Calculated properties

[optB88-vdW//r²SCAN+rVV10] Cu (111), bare, reaction SiH3(NSi2H6) → SiH3* + NSi2H6* at a full inhibitor layer of aniline (bound by aniline → C6H6N* + ½ H2; 5.4 per nm²), 1.48 nm² cell (remark: not checked against measurements; the top may be a constrained point on the way into the layer): transition-state energy (relative to the separated reactants) = 5.24 eV, shift of the transition-state energy by the inhibitor (inhibited less uninhibited surface, each at its best site) = 4.66 eV
[transition-state theory on r²SCAN+rVV10] amorphous HfO2 with 6.7×10¹⁴ OH/cm², reaction O-H* + HfCl4 → O-HfCl3* + HCl at a full inhibitor layer of butanoic acid (bound by nPrCOOH + OH* → C4H7O2* + H2O; 5.0 per nm²), 1.19 nm² cell, gas at 10 Pa (remark: not checked against measurements; a lower path may exist; from a constrained structure, not a true saddle; one patch of a glass that a learned potential made; the final products' energy is unknown; with estimated vibrations): log10 of the net rate per site in s⁻¹, ignoring competing reactions (150 °C) = -31.5, log10 of the net rate per site in s⁻¹, ignoring competing reactions (250 °C) = -25.7, log10 of the net rate per site in s⁻¹, ignoring competing reactions (350 °C) = -21.8
[r²SCAN+rVV10] uncovered cubic TaN(100) in a distorted form, reaction C4H10O3P* + H2O → BuPO3H2 + OH* at a full inhibitor layer of butylphosphonic acid (bound by BuPO3H2 → PC4H10O3* + ½ H2; 5.2 per nm²), 1.54 nm² cell (remark: this method missed its lab check on layers' densities and losses; other bonds change too; the ideal slab's distortion is peculiar to this cell; the reference surface relaxed to a lower form): reaction energy (from the separated reactants to the adsorbed products) = -0.06 eV
[transition-state theory on rev-vdW-DF2//r²SCAN+rVV10] amorphous SiO2 with 4.1×10¹⁴ OH/cm², reaction O-H* + Ru(tmm)(CO)3 → O-Ru(CO)3(tmm·H)* (Ru(tmm)(CO)3 = tricarbonyl(trimethylenemethane)ruthenium) at a full inhibitor layer of (dimethylamino)dimethyl(octyl)silane (bound by SiMe2(nOct)(NMe2) + H* → SiC10H23* + C2H7N; 2.8 per nm²), 1.45 nm² cell, gas at 10 Pa (remark: not checked against measurements; from a constrained structure, not a true saddle; one patch of a glass that a learned potential made; the slab has a lower form; with estimated vibrations): Arrhenius activation energy of the reaction from the adsorbed state (250 °C) = 4.35 eV, log10 of the rate constant of the reaction from the adsorbed state in s⁻¹ (250 °C) = -30.0, log10 of the reaction probability per collision (250 °C) = -41.9
[optB88-vdW//r²SCAN+rVV10] pristine TiN(100), Mo(CO)6 adsorbed on a full inhibitor layer of acetylacetone (enol) (bound by Hacac → C5H7O2* + ½ H2; 3.4 per nm²), less one molecule per cell,, 1.78 nm² cell (remark: not checked against measurements): molecular adsorption energy (negative if bound) = -0.53 eV
[HSE06-D3(BJ)//r²SCAN+rVV10] a-Al2O3 (F coverage: 7.2 nm⁻²), reaction RuCp2 → Ru(C5H5)* + C5H5* (RuCp2 = bis(cyclopentadienyl)ruthenium), 1.11 nm² cell (remark: not checked against measurements; a structure isn't fully relaxed; one patch of a glass that a learned potential made; the slab has a lower form): reaction energy (from the separated reactants to the adsorbed products) = 1.78 eV
[transition-state theory on optB88-vdW//r²SCAN+rVV10] Ru (0001), bare, tris(acetylacetonato)ruthenium adsorbed on a full inhibitor layer of aniline (bound by aniline → C6H6N* + ½ H2; 1.9 per nm²), less one molecule per cell,, 1.57 nm² cell, gas at 10 Pa (remark: not checked against measurements; with estimated vibrations): log10 of the equilibrium fractional coverage by the intact molecule, ignoring reactions (250 °C) = 0.0
[optB88-vdW//r²SCAN+rVV10] a-Si3N4 with an areal density of 4.3 per nm² for NH2 and 4.3 per nm² for NH, bis(acetylacetonato)dicarbonylruthenium adsorbed, 2.33 nm² cell (remark: not checked against measurements; one patch of a glass that a learned potential made; the slab has a lower form): molecular adsorption energy (negative if bound) = -1.21 eV
[transition-state theory on r²SCAN+rVV10] W (110), bare, reaction [C4H9S]* + MoCp2H2 → H* + [C4H9S]MoH(C5H5)2 (MoCp2H2 = bis(cyclopentadienyl)dihydridomolybdenum) at a full inhibitor layer of butanethiol (bound by BuSH → C4H9S* + ½ H2; 6.1 per nm²), less one molecule per cell,, 1.48 nm² cell, gas at 10 Pa (remark: not checked against measurements; from a constrained structure, not a true saddle; the reference layer relaxed to a lower form; the top may be a constrained point on the way into the layer; with estimated vibrations): log10 of the prefactor of the reaction from the adsorbed state in s⁻¹ (250 °C) = 12.2, log10 of the rate constant of the reaction from the adsorbed state in s⁻¹ (250 °C) = -17.6
[transition-state theory on r²SCAN+rVV10] amorphous MoO3 with 4.1 OH per nm² (a model of molybdenum's native oxide), carrying the product of MoOCl4 → MoOCl3* + Cl*, reaction MoOCl3* + H2 → MoHOCl2* + HCl, 1.46 nm² cell, gas at 10 Pa (remark: not checked against measurements; a higher saddle may lie on the way; a lower path may exist; one patch of a glass that a learned potential made; the precursor's own reaction is doubtful): log10 of the net rate per site in s⁻¹, ignoring competing reactions (150 °C) = -13.7, log10 of the net rate per site in s⁻¹, ignoring competing reactions (250 °C) = -10.6, log10 of the net rate per site in s⁻¹, ignoring competing reactions (350 °C) = -8.5, log10 of the net rate per site in s⁻¹, ignoring competing reactions (450 °C) = -7.0
[transition-state theory on rev-vdW-DF2//r²SCAN+rVV10] bare Co(0001), reaction Mo(PhEt)2 → C16H19Mo* + H* (by C-H scission; Mo(PhEt)2 = bis(ethylbenzene)molybdenum), 1.47 nm² cell, gas at 10 Pa (remark: this method missed its lab check on sticking probabilities; a higher saddle may lie on the way; a lower path may exist; a structure isn't fully relaxed; the adsorbed molecule has a nearly broken bond; with estimated vibrations): log10 of the net rate per site in s⁻¹, ignoring competing reactions (150 °C) = 4.2, log10 of the net rate per site in s⁻¹, ignoring competing reactions (250 °C) = 4.1, log10 of the net rate per site in s⁻¹, ignoring competing reactions (350 °C) = 4.1, log10 of the net rate per site in s⁻¹, ignoring competing reactions (450 °C) = 4.0
[transition-state theory on r²SCAN+rVV10] pristine RuO2(110), tetrakis(dimethylamido)hafnium adsorbed, 1.18 nm² cell (remark: r2SCAN+rVV10's magnetism here may be an artefact): Arrhenius activation energy of molecular desorption (250 °C) = 4.65 eV, log10 of the prefactor of molecular desorption in s⁻¹ (250 °C) = 24.2, log10 of the rate constant of molecular desorption in s⁻¹ (150 °C) = -31.1, log10 of the rate constant of molecular desorption in s⁻¹ (250 °C) = -20.5, log10 of the rate constant of molecular desorption in s⁻¹ (350 °C) = -13.4, log10 of the rate constant of molecular desorption in s⁻¹ (450 °C) = -8.2
[r²SCAN+rVV10] (0001) facet of hexagonal La2O3 bearing 10.0 hydroxyl (OH) groups per square nanometer, bis(ethylcyclopentadienyl)ruthenium adsorbed on a full inhibitor layer of aniline (bound by aniline + OH* → C6H6N* + H2O; 3.3 per nm²), less one molecule per cell,, 1.20 nm² cell (remark: not checked against measurements; the slab has a lower form; the surface has many forms, and lower ones may exist): molecular adsorption energy (negative if bound) = -0.95 eV
[transition-state theory on HSE06-D3(BJ)//r²SCAN+rVV10] amorphous TiO2 with 4.1 OH per nm², carrying the product of O-H* + Ru(acac)3 → O-Ru(acac)2* + Hacac, reaction Ru(acac)2* + H2 → RuH(acac)* + Hacac, 1.46 nm² cell, gas at 10 Pa (remark: not checked against measurements; one patch of a glass that a learned potential made; the precursor's own reaction is doubtful; the saddle covers only part of the step): Arrhenius activation energy of the reaction from the adsorbed state (250 °C) = 1.45 eV, log10 of the rate constant of the reaction from the adsorbed state in s⁻¹ (250 °C) = -1.6, log10 of the reverse rate constant in s⁻¹ (250 °C) = 7.8, log10 of the reaction probability per collision (250 °C) = -15.1
[r²SCAN+rVV10] Si(100)-(2×1), with one H on each dimer atom, carrying the product of Ru(dmbd)(CO)3 → Ru(dmbd)(CO)2* + CO, H2 adsorbed, 1.18 nm² cell (remark: not checked against measurements): molecular adsorption energy (negative if bound) = -0.07 eV
[transition-state theory on rev-vdW-DF2//r²SCAN+rVV10 (no better than guessing on published processes)] bare Ru(0001) versus hydroxylated monoclinic ZrO2(-111), with 4.5 bridging OH per nm², initial uptake of (benzene)(1,3-cyclohexadiene)ruthenium with no inhibitor, precursor at 10 Pa (remark: this method missed its lab check on sticking probabilities; first steps on ideal surfaces, not a film's selectivity; the limits are for a further step that takes 1 s or no time; this approach missed its lab check on selectivity; uptake on Ru(0001) may be too high; uptake on ZrO2 may be too low): lower limit of log10 of the uptake rate on Ru(0001) over that on ZrO2 (150 °C) = 11.8, lower limit of log10 of the uptake rate on Ru(0001) over that on ZrO2 (250 °C) = 10.7, lower limit of log10 of the uptake rate on Ru(0001) over that on ZrO2 (350 °C) = 9.9, upper limit of log10 of the uptake rate on Ru(0001) over that on ZrO2 (150 °C) = 22.1, upper limit of log10 of the uptake rate on Ru(0001) over that on ZrO2 (250 °C) = 19.6, upper limit of log10 of the uptake rate on Ru(0001) over that on ZrO2 (350 °C) = 17.3